## TlGeIO6 [P312]
r2SCAN results
m*$_{DOS}$ (electrons): 0.46 mₑ
effective conduction band density of states (300 K): 7.8e+18 cm^-3
CB1–CB2 separation: 3.37 eV
m$_h$: 0.84 mₑ
m*$_{DOS}$,h: 1.5 mₑ
effective DOS N$_v$ (T = 300 K): 4.5e+19 cm^-3

## La$_4$As$_3$S [Cmmm, orthorhombic]
r2SCAN+rVV10 results
V$_{zz}$(S): 0.59 ×10²¹ V/m²
η of the EFG at S: 0.40
magnitude of C$_Q$(S): 0.997 MHz
highest zero-field quadrupole resonance frequency of the S nuclei: 0.512 MHz

## Gd$_2$CBr [P6$_3$/mmc, hexagonal]
r2SCAN results
magnetic moment: 3.69 Bohr magnetons per atom

## Ca3Pt4Sn4 [I-43m]
r2SCAN results
unscreened intraband plasma energy: 3.19 eV
position of the lowest plasmon resonance: 11.77 eV
solar absorptance of an opaque sample: 47 %
T$_{vis}$ of a 10 nm film: 29 %
average interband ε₂ between 800 and 2500 nm: 23